Simulation summary

## CrWCN (space group P3m1, no. 156), substitutional O on the N site, substituted fraction x = 1/9
r²SCAN results
remark: doubtful: the cells may be in different spin or electronic states, so their differences needn't come from the stated change
N(E) within ~0.4 eV of EF: 0.284 states/eV per atom
total magnetic moment per cell: 0.829 μ_B

## PtPd12In3 (space group P4/mmm, no. 123)
optB88-vdW results
N(E) within ~0.4 eV of EF: 0.939 states/eV per atom

## Cu3SbSe4 (space group I-42m, no. 121), substitutional Ag on the Cu site (site 1 of 2), substituted fraction x = 1/12
LDA results
N(E) within ~0.4 eV of EF: 0.381 states/eV per atom

## Ba2Ag3ZnAl4 (space group P-4m2, no. 115), neutral Zn antisite on the Al site (site 2 of 3), 40 atoms per supercell
HSE06 results
N(E) within ~0.4 eV of EF: 0.527 states/eV per atom

## YRhPtSi2 (space group P4/nmm, no. 129)
SG4 results
N(E) within ~0.4 eV of EF: 0.373 states/eV per atom

## Ga4N2PAs (space group Pm, no. 6)
LDA results
N(E) within ~0.4 eV of EF: 0.093 states/eV per atom

## MgCuP (space group P6_3/mmc, no. 194)
r²SCAN+SOC results
N(E) within ~0.4 eV of EF: 0.088 states/eV per atom

## ZnInAl10 (space group C2/m, no. 12)
LDA results
N(E) within ~0.4 eV of EF: 0.350 states/eV per atom

## PdW15 (space group R-3m, no. 166), well-separated dopants
HISS results
N(E) within ~0.4 eV of EF: 0.367 states/eV per atom

## MgHf5N6 (space group C2/m)
vdW-DF2 results
N(E) within ~0.4 eV of EF: 0.233 states/eV per atom

## BaCaZn2Ge2 (space group P-3m1, no. 164), neutral vacant Ca site, 24 atoms per supercell
LDA results
N(E) within ~0.4 eV of EF: 0.440 states/eV per atom

## TaNbPd6 (space group P-6m2, no. 187)
vdW-DF3-opt2 results
N(E) within ~0.4 eV of EF: 0.520 states/eV per atom
mixing energy relative to NbPd3 and TaPd3 in the P63/mmc structure: -0.781 meV/atom

## TiMoSi (space group P31m, no. 157)
LDA results
N(E) within ~0.4 eV of EF: 0.840 states/eV per atom

## BaNi3Zn2 (space group P6/mmm, no. 191)
r²SCAN results
N(E) within ~0.4 eV of EF: 0.480 states/eV per atom

## LaFeSi2 (space group P2_1/m, no. 11)
PBEsol results
N(E) within ~0.4 eV of EF: 0.566 states/eV per atom

## A15 W3Si, substitutional Al on the Si site, substituted fraction x = 1/8
PBEsol results
N(E) within ~0.4 eV of EF: 0.434 states/eV per atom